| Formula | Space group | Theory | Mixing enthalpy with respect to P4/mmm Ba2TiSnO6 and P4/mmm Ba2ZrSnO6 [meV/atom] |
|---|---|---|---|
| Ba4ZrTiSn2O12 | I4/mmm | r²SCAN | -2.476 |